First-principles data

crystal; functional; remark; result
amorphous 56.5HfO2–17.6Al2O3–25.9ZrO2 (mol%); r²SCAN; a learned potential made the glass; low-frequency dielectric constant 17.542
a-C66H34 (density 2.601 g/cm³); r2SCAN+rVV10; a learned potential made the glass; "Young's modulus (Y) 449.494 GPa; mean coordination number (MCN) 3.688; average bond distance 1.495 Å; per-atom formation energy 0.306 eV atom⁻¹; p 26.525 GPa"
amorphous La40Sr36Zr24 oxide; r2SCAN+rVV10; a learned potential made the glass; "Cahill minimum lattice thermal conductivity at 300 K 0.74 W/m·K; κ_min (Cahill-Pohl, high-T limit) 0.80 W/m·K; longitudinal wave velocity 4.64 km s⁻¹; transverse sound velocity vt 2.35 km s⁻¹"
amorphous Ti62Ba19Si12Bi7 oxide; r2SCAN+rVV10; a learned potential made the glass; "Cahill minimum lattice thermal conductivity at 300 K 0.91 W/m·K; κ_min (Cahill-Pohl, high-T limit) 1.0 W/m·K; longitudinal wave velocity 5.05 km s⁻¹; transverse sound velocity vt 2.64 km s⁻¹"